Calculated properties

ordered GaP0.5As0.5 (Pmn2_1), fixed In2PAs cell
functional: r2SCAN meta-GGA
mean distance to the nearest neighbour: 2.563 Å
mean distance from the Ga site to its 4 nearest neighbours: 2.601 Å

Mn3Al (I4/mmm), on the lattice of Mn3Ga
functional: DFT (PBEsol)
mean distance to the nearest neighbour: 2.548 Å
mean distance from the Al site to its 12 nearest neighbours: 2.578 Å

Li2RhGa (F-43m), fixed Li2AuGa cell
functional: DFT (PBE)
mean distance to the nearest neighbour: 2.708 Å
mean distance from the Rh site to its 8 nearest neighbours: 2.708 Å

Ag2AuSn (P3m1), fixed Ag2CuSn cell
functional: r2SCAN meta-GGA
mean distance to the nearest neighbour: 2.804 Å
mean distance from the Au site to its 12 nearest neighbours: 2.952 Å